HOScSe (P2₁/m) / r²SCAN / ⟨d⟩ from the Sc site to its 3 NNs 2.208 Å
C₂NSc₆ (C2/m) / r²SCAN / ⟨d⟩ from the Sc site to its 3 NNs 2.271 Å